Calculated properties

DD-PBE0 on HSE06 geometries predicts that a substitutional tantalum impurity at the hafnium site complexed with a substitutional silicon impurity at the hafnium site in ferroelectric orthorhombic hafnium(IV) oxide (charge -2, spin 1/2, about C1 symmetry, nucleus: Ta with 7 O at 1.99 to 2.34 Å, part of the defect and with the most spin) (remark: transition-metal guests' couplings missed their lab check; the electron may be partly the host's own; the orbital term is left out, and may be large; the isotropic part lacks core polarization) has a dipolar hyperfine coupling constant of ¹⁸¹Ta (T in A∥ = a_iso + 2T) of -75.9 MHz.